Calculated properties

rev-vdW-DF2 gives a single Ti-for-Ru substitution in the uppermost atomic plane of Ru(10-11) a Ti height above the topmost atoms of the clean surface of 0.16 Å, an off-center displacement of Ti of 0.22 Å, a d_min(Ti–Ru) of 2.58 Å, a partial charge on Ti from Bader analysis of 1.20 e and a Δr_max (host atoms) of 0.04 Å.